DFT results

Within PBEsol+DMFT, W substituting for Mo in MgMoFe4 in F-43m (1 in 4) is found to have a largest lasting moment of a d shell in the paramagnet of 1.062 μB and a largest instantaneous moment of a d shell of 2.070 μB.